Calculated properties

Within DFT-r2SCAN, the (110) surface of Zr5TaZn4 [P4/mmm] (7.1 Å film) is found to have an electronic density of states near the Fermi level (within about 0.2 eV) of 1.093 states/eV per atom.